Relaxed structures from a DFT study of F on N's site at the threading screw (c-type) dislocation in GaN (P63mc)

They can include metastable forms and reference structures, such as a clean host or a free molecule. Learned potentials proposed many of the starting structures, and made any amorphous part.

The defect in the dipole's cell (FGa336N335, charge -2), relaxed in r2SCAN:
672
Lattice="17.5781 -19.2567 2.5678 20.6375 19.2567 -2.5087 0 0 10.3674" pbc="T T T"
N 15.396 13.291 -1.394
N 16.97 10.533 -1.339
N 23.316 10.56 -1.301
N 24.903 13.323 -1.291
N 20.143 10.549 -1.242
N 18.561 13.305 -1.191
N 21.733 13.318 -1.161
N 23.309 16.087 -0.992
Ga 13.747 8.704 -0.917
Ga 26.52 8.722 -0.882
N 20.144 16.074 -0.95
Ga 15.351 11.447 -0.8
Ga 15.338 5.953 -0.657
Ga 24.914 5.982 -0.67
Ga 16.94 8.702 -0.682
Ga 23.328 8.724 -0.663
Ga 24.929 11.471 -0.73
Ga 20.134 8.715 -0.595
Ga 18.542 11.454 -0.618
Ga 21.736 11.466 -0.596
Ga 16.953 14.197 -0.575
Ga 18.534 5.964 -0.506
Ga 21.726 5.976 -0.508
Ga 20.141 14.205 -0.461
Ga 23.332 14.217 -0.509
N 4.258 3.245 -0.255
Ga 16.943 3.215 -0.325
Ga 20.13 3.225 -0.275
Ga 23.309 3.238 -0.34
Ga 18.552 16.948 -0.244
Ga 21.727 16.961 -0.226
Ga 12.195 0.463 0.024
Ga 15.374 0.467 -0.006
Ga 18.55 0.47 0.005
Ga 21.711 0.48 0.013
Ga 24.846 0.497 -0.007
N 32.815 3.197 0.012
N 7.498 3.236 0.051
N 9.266 0.387 0.231
Ga 2.645 2.29 0.228
Ga 5.836 2.289 0.348
Ga 23.367 -2.264 0.377
Ga 34.47 2.26 0.382
N 28.264 -3.153 0.503
Ga 13.821 -2.286 0.482
N 31.222 5.95 0.482
N 9.052 5.961 0.497
Ga 26.541 -2.233 0.621
Ga 31.237 2.211 0.65
N 29.559 3.179 0.681
N 10.619 8.716 0.693
N 29.656 8.723 0.74
Ga 24.968 -5.015 0.784
N 8.95 -3.153 0.775
N 10.737 3.224 0.8
Ga 32.867 5.006 0.845
N 7.434 -5.933 0.92
Ga 12.241 -5.028 0.908
Ga 10.634 -2.246 0.938
Ga 9.053 2.388 0.863
Ga 7.398 5.037 0.867
N 28.058 5.962 0.94
N 12.22 5.954 0.969
N 13.789 8.709 1.038
Ga 10.65 -7.779 1.143
Ga 26.566 -7.774 1.08
N 31.431 -3.197 1.15
Ga 8.986 7.788 1.147
N 26.484 8.729 1.073
Ga 28.146 -5.001 1.191
N 15.386 11.452 1.153
N 24.901 11.494 1.226
N 5.822 -3.17 1.315
Ga 29.696 4.993 1.321
N 15.365 5.928 1.299
N 24.88 5.974 1.283
N 16.959 8.694 1.272
N 23.305 8.727 1.29
N 18.554 11.463 1.335
Ga 29.738 -7.785 1.445
Ga 9.066 -4.991 1.363
N 13.796 3.142 1.439
N 26.434 3.225 1.352
Ga 10.581 5.031 1.387
N 18.541 5.939 1.448
N 21.715 5.954 1.446
N 20.133 8.709 1.358
N 21.725 11.48 1.358
N 16.981 14.218 1.379
N 23.315 14.249 1.446
Ga 7.48 -7.779 1.5
N 34.561 -3.188 1.514
Ga 29.781 -2.341 1.549
Ga 12.161 7.795 1.535
N 20.144 14.233 1.493
N 16.96 3.171 1.632
N 23.294 3.195 1.614
Ga 28.113 7.795 1.551
Ga 13.751 10.547 1.646
Ga 31.347 -5.061 1.68
N 7.171 -0.376 1.661
N 27.879 0.413 1.724
N 20.13 3.185 1.68
Ga 26.525 10.561 1.719
N 18.56 16.989 1.711
N 21.726 17 1.728
Ga 5.883 -5.037 1.785
F 30.34 -0.469 1.789
N 1.062 -0.414 1.849
N 4.184 -0.394 1.803
Ga 26.505 5.072 1.824
Ga 15.341 7.788 1.84
Ga 15.363 13.269 1.839
Ga 7.405 -2.257 1.888
N 33.052 -0.396 1.854
N 36.15 -0.424 1.911
N 15.399 0.396 1.95
N 24.838 0.419 1.945
Ga 28.015 2.243 1.875
Ga 13.746 5.031 1.868
Ga 24.922 7.817 1.853
Ga 16.947 10.533 1.892
Ga 23.333 10.561 1.929
Ga 24.935 13.314 1.938
N 12.245 0.287 1.98
N 18.559 0.42 1.961
N 21.713 0.428 1.968
Ga 18.538 7.794 1.998
Ga 21.732 7.807 2.004
Ga 20.14 10.546 1.989
Ga 18.549 13.283 2.04
Ga 32.964 -2.302 2.146
Ga 12.226 2.22 2.054
Ga 16.941 5.045 2.099
Ga 23.323 5.065 2.086
Ga 21.74 13.3 2.069
N 18.624 -16.02 2.247
Ga 4.263 -2.283 2.187
N 2.635 2.353 2.184
Ga 20.134 5.054 2.164
Ga 23.334 16.053 2.237
N 15.412 -16.031 2.303
N 17.004 -2.339 2.278
N 20.186 -2.329 2.26
N 23.376 -2.328 2.337
Ga 8.812 0.346 2.305
Ga 15.371 2.29 2.319
Ga 24.903 2.316 2.27
N 34.483 2.341 2.344
N 5.813 2.381 2.297
Ga 20.142 16.037 2.28
N 13.831 -2.365 2.433
Ga 18.547 2.302 2.398
Ga 21.727 2.31 2.394
N 17.008 -13.29 2.501
N 20.218 -13.282 2.507
N 18.604 -5.076 2.484
N 21.799 -5.069 2.532
N 18.609 -10.55 2.605
N 17.007 -7.818 2.63
N 20.208 -7.81 2.616
N 15.413 -5.086 2.584
N 26.587 -2.338 2.587
Ga 2.629 0.463 2.587
Ga 5.732 0.475 2.582
N 31.28 2.354 2.628
N 13.793 -13.299 2.654
N 23.429 -13.282 2.687
N 15.403 -10.558 2.684
N 21.816 -10.544 2.682
N 24.994 -5.054 2.739
Ga 16.986 -0.455 2.701
Ga 20.146 -0.447 2.703
Ga 23.299 -0.434 2.726
Ga 26.474 -0.394 2.704
Ga 34.605 0.442 2.683
Ga 37.711 0.455 2.665
Ga 17.03 -16.973 2.798
N 13.809 -7.823 2.795
N 23.409 -7.8 2.754
Ga 13.837 -0.463 2.755
Ga 31.683 0.539 2.788
N 8.964 2.271 2.817
N 7.426 5.066 2.82
N 32.853 5.077 2.802
N 12.197 -10.549 2.912
N 25.017 -10.541 2.914
N 12.23 -5.096 2.86
N 10.679 -2.424 2.897
N 26.601 -7.785 3.036
Ga 18.601 -3.205 2.978
Ga 21.779 -3.195 3.012
Ga 4.214 3.217 2.972
Ga 15.422 -14.23 3.123
Ga 18.614 -14.22 3.057
Ga 21.8 -14.216 3.143
N 10.609 -7.779 3.1
N 28.194 -5.033 3.146
Ga 15.435 -3.216 3.067
Ga 10.718 -0.537 3.109
N 9.032 7.777 3.105
Ga 17.017 -11.474 3.236
Ga 20.204 -11.464 3.238
Ga 17.021 -5.966 3.204
Ga 20.199 -5.955 3.182
Ga 24.965 -3.166 3.184
Ga 32.898 3.204 3.214
Ga 15.427 -8.726 3.342
Ga 18.611 -8.715 3.256
Ga 21.794 -8.706 3.322
Ga 23.38 -5.943 3.311
N 9.012 -4.998 3.324
Ga 7.383 3.184 3.265
N 10.628 4.981 3.348
N 29.636 5.02 3.282
Ga 13.826 -11.479 3.388
Ga 23.387 -11.462 3.399
N 29.782 -7.782 3.402
Ga 13.849 -5.981 3.384
Ga 12.3 -3.245 3.365
Ga 24.974 -8.702 3.536
N 7.435 -7.76 3.458
N 29.871 -2.397 3.466
N 12.203 7.762 3.493
N 28.068 7.79 3.508
Ga 12.236 -8.716 3.571
Ga 26.549 -5.935 3.604
N 31.403 -5.064 3.631
N 13.788 10.538 3.602
Ga 10.646 -11.484 3.684
Ga 10.655 -5.942 3.727
N 5.849 -4.984 3.744
Ga 28.134 -3.187 3.692
Ga 8.982 5.933 3.722
Ga 31.287 5.933 3.706
N 26.489 10.56 3.674
N 7.434 -2.174 3.847
N 27.937 2.293 3.832
N 13.793 4.991 3.826
N 26.45 5.058 3.782
N 15.373 7.77 3.795
N 24.89 7.808 3.807
N 16.965 10.54 3.845
N 15.379 13.307 3.79
Ga 9.064 -8.704 3.904
Ga 28.147 -8.702 3.868
Ga 29.621 3.197 3.889
Ga 10.572 8.709 3.921
N 20.14 10.553 3.942
N 23.313 10.563 3.883
N 24.901 13.324 3.893
Ga 29.735 -5.95 4.033
Ga 9.083 -3.171 3.98
N 12.243 2.178 3.999
Ga 10.568 3.145 3.995
N 23.296 5.042 4.041
N 18.549 7.783 3.951
N 21.721 7.797 3.957
Ga 29.703 8.71 3.967
N 18.552 13.312 3.994
N 21.728 13.322 4.023
Ga 7.482 -5.937 4.148
N 32.996 -2.281 4.095
N 4.264 -2.234 4.143
N 16.961 5.016 4.053
N 20.131 5.03 4.118
N 24.857 2.285 4.227
Ga 12.152 5.939 4.197
Ga 28.105 5.963 4.167
N 20.129 16.081 4.235
N 23.303 16.089 4.193
Ga 29.812 -0.672 4.315
N 15.378 2.247 4.272
N 21.712 2.275 4.349
Ga 13.747 8.706 4.266
Ga 26.522 8.722 4.301
Ga 31.37 -3.276 4.375
N 18.548 2.265 4.352
Ga 15.344 11.458 4.382
Ga 5.904 -3.18 4.541
N 2.664 0.503 4.539
N 5.86 0.537 4.514
Ga 15.339 5.954 4.527
Ga 24.912 5.992 4.515
Ga 16.938 8.706 4.501
Ga 23.326 8.728 4.521
Ga 24.929 11.472 4.454
N 34.54 0.481 4.639
N 37.703 0.493 4.618
Ga 26.474 3.271 4.58
Ga 20.133 8.717 4.588
Ga 18.538 11.459 4.566
Ga 21.733 11.469 4.588
Ga 16.941 14.206 4.609
Ga 34.537 -3.242 4.741
N 13.772 -0.513 4.711
N 16.966 -0.493 4.655
N 20.142 -0.485 4.657
N 23.296 -0.481 4.681
N 26.4 -0.47 4.682
N 31.384 0.363 4.663
Ga 13.739 3.202 4.662
Ga 18.534 5.966 4.677
Ga 21.725 5.978 4.675
Ga 20.135 14.21 4.723
Ga 23.329 14.218 4.675
N 17.031 -16.916 4.756
Ga 27.986 0.559 4.843
Ga 23.311 3.241 4.841
N 18.59 -3.23 4.932
Ga 7.514 -0.407 4.901
N 4.259 3.246 4.928
Ga 16.945 3.215 4.859
Ga 20.132 3.226 4.908
Ga 18.531 16.953 4.942
N 18.614 -14.171 5.011
N 15.388 -3.238 5.023
N 21.792 -3.224 4.969
Ga 4.274 -0.451 5.039
Ga 21.718 16.962 4.958
N 15.416 -14.177 5.079
N 21.809 -14.162 5.096
N 20.207 -5.965 5.136
N 25.007 -3.211 5.146
Ga 1.081 -0.464 5.082
Ga 32.977 -0.539 5.112
N 10.466 -0.409 5.089
N 17.01 -11.441 5.19
N 20.212 -11.435 5.191
N 18.609 -8.704 5.209
N 17.002 -5.972 5.157
Ga 36.126 -0.48 5.151
Ga 12.196 0.464 5.208
Ga 15.376 0.468 5.178
Ga 18.555 0.471 5.191
Ga 21.722 0.483 5.199
Ga 24.871 0.514 5.162
N 7.498 3.236 5.235
N 32.837 3.218 5.177
N 13.807 -11.447 5.342
N 15.404 -8.709 5.296
N 21.815 -8.701 5.276
N 13.794 -5.97 5.34
N 23.415 -5.959 5.267
N 12.165 -3.212 5.327
N 23.414 -11.442 5.354
N 9.266 0.386 5.415
Ga 2.647 2.29 5.413
Ga 15.444 -16.053 5.53
Ga 18.621 -16.046 5.476
N 12.199 -8.71 5.528
N 25.017 -8.707 5.493
Ga 16.999 -2.286 5.508
Ga 20.183 -2.279 5.489
Ga 5.836 2.289 5.532
N 10.608 -11.473 5.642
N 26.618 -5.944 5.564
Ga 23.369 -2.261 5.565
Ga 34.481 2.265 5.567
Ga 17.02 -13.3 5.73
Ga 20.202 -13.292 5.737
N 10.591 -5.943 5.686
Ga 18.605 -5.036 5.714
N 28.249 -3.157 5.655
Ga 13.821 -2.286 5.666
N 9.053 5.961 5.681
N 31.23 5.955 5.666
Ga 18.61 -10.544 5.835
N 28.196 -8.716 5.825
Ga 20.202 -7.786 5.846
Ga 15.422 -5.043 5.814
Ga 21.791 -5.027 5.762
Ga 26.553 -2.219 5.786
N 29.581 3.202 5.842
Ga 13.837 -13.305 5.879
Ga 23.383 -13.296 5.914
Ga 15.424 -10.551 5.914
Ga 21.796 -10.539 5.911
N 9.021 -8.707 5.86
Ga 17.016 -7.794 5.86
Ga 31.276 2.304 5.87
N 10.619 8.715 5.877
N 29.656 8.722 5.924
Ga 13.83 -7.798 6.026
Ga 23.388 -7.779 5.983
N 29.786 -5.942 5.99
Ga 24.973 -5.006 5.967
N 8.95 -3.152 5.959
Ga 9.054 2.387 6.047
N 10.738 3.223 5.984
Ga 32.88 5.021 6.038
Ga 12.237 -10.554 6.139
Ga 24.98 -10.544 6.142
N 7.433 -5.932 6.104
Ga 12.241 -5.028 6.092
Ga 10.634 -2.247 6.121
Ga 7.398 5.037 6.051
N 28.061 5.957 6.123
N 12.221 5.953 6.153
N 13.791 8.705 6.222
Ga 10.65 -7.778 6.327
Ga 26.566 -7.77 6.263
N 31.373 -3.157 6.318
Ga 8.986 7.787 6.33
N 26.484 8.726 6.256
N 15.391 11.445 6.335
Ga 28.143 -4.981 6.368
N 24.902 11.492 6.409
Ga 9.065 -4.99 6.547
N 5.82 -3.169 6.499
N 26.476 3.174 6.532
Ga 29.705 5.01 6.512
N 15.367 5.926 6.483
N 24.895 5.955 6.469
N 16.962 8.691 6.455
N 20.136 8.706 6.541
N 23.311 8.72 6.474
N 18.556 11.462 6.518
N 21.728 11.478 6.541
Ga 29.736 -7.779 6.628
N 13.798 3.141 6.622
Ga 10.582 5.03 6.57
N 18.545 5.936 6.632
N 21.722 5.948 6.63
N 16.986 14.221 6.562
N 23.317 14.249 6.629
Ga 7.48 -7.778 6.684
N 34.531 -3.174 6.698
Ga 29.724 -2.22 6.744
Ga 12.161 7.793 6.719
Ga 28.113 7.793 6.734
N 20.147 14.233 6.676
N 7.169 -0.376 6.846
N 16.965 3.168 6.816
N 23.318 3.182 6.798
Ga 13.755 10.543 6.829
Ga 31.325 -5.028 6.859
N 28.226 0.352 6.861
N 20.141 3.18 6.864
Ga 26.525 10.558 6.903
N 18.566 16.99 6.893
N 21.728 17 6.912
Ga 5.882 -5.036 6.969
N 1.043 -0.412 7.036
N 4.177 -0.393 6.988
Ga 28.109 2.284 7.042
Ga 26.521 5.049 7.013
Ga 15.343 7.786 7.023
Ga 24.928 7.806 7.037
Ga 15.374 13.26 7.019
Ga 7.403 -2.257 7.072
N 32.915 -0.388 7.06
N 36.095 -0.415 7.104
N 15.405 0.395 7.134
N 18.576 0.419 7.145
N 24.961 0.409 7.124
Ga 13.747 5.03 7.052
Ga 16.951 10.528 7.075
Ga 23.336 10.556 7.113
Ga 24.936 13.313 7.121
N 29.524 -0.277 7.186
N 12.248 0.287 7.164
N 21.758 0.425 7.154
Ga 12.228 2.22 7.238
Ga 18.541 7.791 7.182
Ga 21.736 7.802 7.188
Ga 20.142 10.544 7.172
Ga 18.552 13.283 7.223
Ga 32.915 -2.303 7.34
Ga 16.943 5.044 7.282
Ga 20.138 5.051 7.348
Ga 23.33 5.056 7.271
Ga 21.742 13.298 7.252
N 18.627 -16.019 7.431
Ga 4.26 -2.282 7.371
N 20.199 -2.328 7.444
N 2.631 2.352 7.368
Ga 23.336 16.053 7.42
N 15.419 -16.027 7.487
N 17.009 -2.339 7.462
N 23.404 -2.326 7.522
Ga 8.81 0.346 7.49
Ga 15.374 2.289 7.503
Ga 24.928 2.308 7.469
N 34.463 2.343 7.524
N 5.811 2.381 7.481
Ga 20.145 16.038 7.462
N 13.834 -2.365 7.617
Ga 18.554 2.3 7.582
Ga 21.74 2.308 7.58
N 17.01 -13.288 7.685
N 20.219 -13.28 7.691
N 18.608 -5.073 7.668
N 21.805 -5.064 7.716
N 13.799 -13.292 7.836
N 18.611 -10.548 7.789
N 17.009 -7.816 7.813
N 20.211 -7.807 7.799
N 15.415 -5.085 7.767
N 26.647 -2.354 7.76
Ga 2.618 0.463 7.771
Ga 5.728 0.475 7.765
Ga 37.679 0.454 7.848
N 31.256 2.419 7.826
N 23.43 -13.282 7.871
N 15.405 -10.555 7.867
N 21.817 -10.542 7.866
N 23.411 -7.797 7.938
N 25.005 -5.048 7.922
Ga 13.84 -0.463 7.939
Ga 16.995 -0.455 7.884
Ga 20.17 -0.446 7.885
Ga 23.359 -0.433 7.908
Ga 26.568 -0.429 7.922
Ga 34.514 0.445 7.871
Ga 31.397 0.543 7.859
Ga 17.035 -16.972 7.984
N 13.811 -7.822 7.979
N 12.231 -5.096 8.044
N 8.963 2.271 8.001
N 7.425 5.065 8.004
N 32.853 5.074 7.993
N 12.199 -10.546 8.095
N 25.017 -10.541 8.097
N 10.68 -2.424 8.08
Ga 18.616 -14.219 8.241
N 26.602 -7.787 8.219
Ga 18.608 -3.203 8.161
Ga 21.795 -3.189 8.197
Ga 4.212 3.216 8.155
Ga 15.426 -14.227 8.308
Ga 21.801 -14.216 8.327
N 10.61 -7.779 8.284
N 28.202 -5.048 8.333
Ga 15.439 -3.215 8.251
Ga 10.719 -0.537 8.291
N 9.031 7.776 8.288
Ga 17.019 -11.472 8.42
Ga 20.205 -11.463 8.422
Ga 18.613 -8.713 8.44
Ga 17.023 -5.964 8.387
Ga 20.204 -5.951 8.365
Ga 24.999 -3.16 8.37
Ga 7.382 3.184 8.448
Ga 32.887 3.195 8.423
Ga 15.429 -8.724 8.526
Ga 21.796 -8.704 8.505
Ga 23.387 -5.937 8.493
N 9.012 -4.998 8.508
Ga 12.301 -3.245 8.548
N 10.627 4.98 8.531
N 29.625 5.022 8.472
Ga 13.83 -11.474 8.572
Ga 23.388 -11.462 8.583
N 7.435 -7.761 8.641
N 29.785 -7.789 8.585
Ga 13.85 -5.98 8.567
Ga 24.975 -8.702 8.72
N 29.928 -2.461 8.679
N 12.203 7.761 8.677
N 28.065 7.79 8.691
Ga 12.238 -8.714 8.755
Ga 26.554 -5.939 8.787
N 31.419 -5.078 8.812
N 13.79 10.535 8.786
Ga 10.649 -11.479 8.869
Ga 10.655 -5.942 8.911
N 5.85 -4.985 8.927
Ga 28.186 -3.216 8.894
Ga 8.981 5.933 8.906
Ga 31.282 5.93 8.892
N 26.489 10.559 8.858
N 7.434 -2.175 9.031
N 27.932 2.229 8.987
N 13.793 4.991 9.009
N 26.451 5.037 8.964
N 15.374 7.769 8.979
N 24.892 7.801 8.99
Ga 9.064 -8.705 9.088
Ga 28.149 -8.704 9.051
Ga 29.583 3.2 9.107
N 18.55 7.781 9.135
N 21.722 7.794 9.14
Ga 10.572 8.707 9.104
Ga 29.749 -5.958 9.214
Ga 9.084 -3.171 9.164
N 12.241 2.177 9.183
Ga 10.567 3.144 9.178
N 16.96 5.015 9.236
N 23.295 5.037 9.223
Ga 29.701 8.709 9.151
Ga 7.482 -5.938 9.331
N 33.005 -2.275 9.286
N 4.265 -2.235 9.326
Ga 29.695 -0.648 9.277
N 20.131 5.028 9.301
N 24.852 2.27 9.418
Ga 12.152 5.938 9.38
Ga 28.097 5.964 9.353
N 15.376 2.247 9.456
N 18.546 2.265 9.535
N 21.708 2.273 9.532
Ga 31.401 -3.295 9.573
Ga 5.905 -3.181 9.724
N 2.663 0.503 9.722
N 5.86 0.537 9.697
N 16.963 -0.494 9.838
N 20.133 -0.487 9.837
N 26.322 -0.543 9.845
N 31.321 0.388 9.802
N 34.525 0.482 9.816
N 37.699 0.493 9.799
Ga 13.738 3.202 9.845
Ga 26.49 3.237 9.768
N 17.022 -16.917 9.939
Ga 34.544 -3.236 9.925
N 13.771 -0.513 9.894
N 23.274 -0.489 9.854
N 18.589 -3.232 10.116
Ga 7.513 -0.407 10.084
N 18.612 -14.173 10.195
N 15.387 -3.239 10.206
N 21.79 -3.228 10.152
Ga 4.273 -0.451 10.221
Ga 27.929 0.421 10.22
N 15.413 -14.18 10.263
N 21.808 -14.163 10.28
N 17.001 -5.972 10.341
N 20.205 -5.967 10.319
N 25.004 -3.228 10.331
Ga 1.078 -0.463 10.263
Ga 32.919 -0.501 10.253
Ga 36.114 -0.476 10.323
N 10.466 -0.409 10.271
N 17.009 -11.443 10.373
N 20.211 -11.436 10.375
N 18.609 -8.705 10.393
N 23.412 -5.964 10.45
N 13.806 -11.447 10.526
N 23.414 -11.443 10.537
N 15.404 -8.71 10.479
N 21.813 -8.703 10.459
N 13.793 -5.971 10.524
N 12.165 -3.213 10.511
Ga 15.431 -16.06 10.714
Ga 18.615 -16.048 10.66
N 12.198 -8.711 10.712
N 25.016 -8.708 10.677
N 26.62 -5.946 10.748
Ga 16.998 -2.286 10.691
Ga 20.182 -2.28 10.671
N 10.606 -11.475 10.826
Ga 17.017 -13.303 10.914
Ga 20.2 -13.294 10.921
N 10.591 -5.943 10.87
Ga 18.604 -5.037 10.898
Ga 21.79 -5.029 10.945
Ga 18.609 -10.545 11.019
N 9.021 -8.708 11.044
N 28.197 -8.718 11.009
Ga 17.016 -7.795 11.044
Ga 20.201 -7.788 11.03
Ga 15.421 -5.043 10.998
Ga 13.835 -13.306 11.065
Ga 23.382 -13.297 11.097
Ga 15.424 -10.552 11.098
Ga 21.794 -10.54 11.095
Ga 13.83 -7.798 11.209
Ga 23.386 -7.783 11.167
N 29.794 -5.947 11.174
Ga 12.235 -10.556 11.323
Ga 24.98 -10.545 11.325
